DFT results

LaSe2S (Cmcm)
functional: r2SCAN+D4
depth of a free layer's highest filled level below the vacuum's: 5.79 eV
step in the vacuum level across a free layer: 0.00 eV
theoretical excess of a free layer's band gap over the crystal's: 0.00 eV
net moment of a free layer: 0 μB per nm²
exfoliation energy: 18.7 meV/Å²

CrTe5 (P2/m), orbitals: Cr Te
functional: r2SCAN+rVV10
depth of a free layer's highest filled level below the vacuum's: 5.27 eV
step in the vacuum level across a free layer: 0.00 eV
theoretical excess of a free layer's band gap over the crystal's: 0.00 eV
net moment of a free layer: 8.7 μB per nm²
exfoliation energy: 23.4 meV/Å²